Simulation summary

Crystal  System  Method  Remark  Result
Si vacancy defect near the (001) Si/Al2O3 interface  4.6 Å into the Si from interface 1, the upper (001) face of Si against Al2O3, at a site bonded to 4 Si  TASK  one site in one model; a nearby site is lower; a lower state of another sort isn't counted; includes a wider rearrangement of the stack; not converged with the cell's size; the same calculation in HSE06 missed its lab check  effective correlation energy U for defect charge q = +1 0.02 eV; effective correlation energy U for defect charge q = 0 1.23 eV
Si on C's site near the interface of nitrided SiO2 on the polar faces of 4H-SiC  6.4 Å into the 4H-SiC from interface 1, the Si face, (0001), of 4H-SiC against nitrided SiO2, at a site bonded to 4 Si  HISS  one site in one model; the same calculation in HSE06 missed its lab check  effective correlation energy U for defect charge q = +1 0.57 eV
O vacancy near the amorphous La2O3/amorphous SiO2 interface  4.9 Å into the amorphous La2O3 from interface 1, at a site bonded to 4 La  HISS  one site in one model; includes a wider rearrangement of the stack; the carrier is trapped on other atoms nearby; not converged with the cell's size; the same calculation in HSE06 missed its lab check  effective correlation energy U for defect charge q = 0 0.39 eV; effective correlation energy U for defect charge q = -1 0.23 eV
interstitial O near the interface of amorphous HfO2 on monolayer MoS2  3.7 Å into the amorphous HfO2 from interface 2, bonded to 1 Hf + 1 O at charge +1, bonded to 3 Hf at charge -2  HISS  one site in one model; the defect moves or rebonds away from this site; not converged with the cell's size; its depth differs with its charge; the same calculation in HSE06 missed its lab check  effective correlation energy U for defect charge q = 0 2.29 eV; effective correlation energy U for defect charge q = -1 -1.40 eV
an N vacancy near the interface of SiO2 on Si3N4 (model 2)  2.2 Å into the amorphous Si3N4 from interface 2, at a site bonded to 3 Si  HISS  one site in one model; the same calculation in HSE06 missed its lab check  effective correlation energy U for defect charge q = 0 -0.41 eV; effective correlation energy U for defect charge q = -1 1.86 eV
a Ge vacancy near the interface of SiO2 on Si0.75Ge0.25(110) strained to Si  6.8 Å into the Si0.75Ge0.25 from interface 1, at a site bonded to 1 Ge + 3 Si  TASK  one site in one model; a nearby site is lower; a lower state of another sort isn't counted; the same calculation in HSE06 missed its lab check  effective correlation energy U for defect charge q = -1 0.02 eV
interstitial O near the interface of amorphous HfO2 on amorphous Al2O3  5.8 Å into the amorphous HfO2 from interface 1, bonded to 3 Hf + 1 O at charge +2, bonded to 4 Hf at charge -2  HISS  one site in one model; the same calculation in HSE06 missed its lab check  effective correlation energy U for defect charge q = +1 -0.41 eV
single O vacancy near where Al2O3 meets the In-terminated (001) face of InAs  1.1 Å into the amorphous Al2O3 from interface 2, the lower cation-terminated (001) face of InAs against Al2O3, at a site bonded to 2 Al + 1 In  DFT-HSE06  one site in one model; not converged with the cell's size; a lower structure may be missing; this method missed its lab check  effective correlation energy U for defect charge q = +1 -0.73 eV
O vacancy near the a-Al2O3/ZnO(11-20) interface  5.3 Å into the amorphous Al2O3 from interface 1, at a site bonded to 3 Al  DFT-HSE06  one site in one model; includes a wider rearrangement of the stack; not converged with the cell's size; a lower structure may be missing; this method missed its lab check  effective correlation energy U for defect charge q = +1 -1.83 eV
Si vacancy near the SiO2/relaxed Si0.5Ge0.5(001) interface  3.3 Å into the Si0.5Ge0.5 from interface 2, at a site bonded to 2 Ge + 2 Si  DFT-HSE06  one site in one model; a nearby site is lower; a lower state of another sort isn't counted; includes a wider rearrangement of the stack; this method missed its lab check  effective correlation energy U for defect charge q = 0 0.61 eV; effective correlation energy U for defect charge q = -1 0.42 eV
substitutional N on the O site in amorphous In-Zn-O (In:Zn = 5:1)  mean over sites  DD-PBE0  a learned potential made the glass; not checked against measurements, and a related check on crystals missed; a single hole may be bound too weakly  defect correlation energy U_eff -0.10 eV
vacant O site near the interface of orthorhombic-phase HfO2(100) on amorphous SiO2  0.7 Å into the orthorhombic HfO2 from interface 1, at a site bonded to 2 Hf  DFT-HSE06  one site in one model; a lower state of another sort isn't counted; this method missed its lab check  effective correlation energy U for defect charge q = +1 0.46 eV
near-interface V_Ga, fully strained (pseudomorphic) Al0.5Ga0.5N on GaN(0001)  3.6 Å into the GaN from interface 1, the Ga face, (0001), of GaN against Al0.5Ga0.5N, at a site bonded to 4 N  HISS  one site in one model; the defect moves or rebonds away from this site; a broken-symmetry spin state; the same calculation in HSE06 missed its lab check  effective correlation energy U for defect charge q = +2 -1.06 eV; effective correlation energy U for defect charge q = +1 0.93 eV
near-interface H interstitial at Al2O3 on In0.5Ga0.5As(110)  0.1 Å into the In0.5Ga0.5As from interface 2, the lower (110) face of In0.5Ga0.5As against Al2O3, bonded to 1 As at charge +1, bonded to 1 Ga at charge -1  DFT-HSE06  one site in one model; its depth differs with its charge; this method missed its lab check  effective correlation energy U for defect charge q = 0 -1.16 eV
near-interface V_Ga, fully strained (pseudomorphic) Al0.25Ga0.75N on GaN(0001)  3.6 Å into the GaN from interface 1, the Ga face, (0001), of GaN against Al0.25Ga0.75N, at a site bonded to 4 N  DFT-HSE06  one site in one model; this method missed its lab check  effective correlation energy U for defect charge q = -1 0.42 eV; effective correlation energy U for defect charge q = -2 0.40 eV
O interstitial near the amorphous Al2O3/amorphous SiO2 interface  0.7 Å into the amorphous SiO2 from interface 2, bonded to 1 Al + 1 Si at charge +1, bonded to 1 Al + 1 Si at charge -2  DFT-HSE06  one site in one model; the defect moves or rebonds away from this site; its depth differs with its charge; this method missed its lab check  effective correlation energy U for defect charge q = 0 1.55 eV; effective correlation energy U for defect charge q = -1 0.27 eV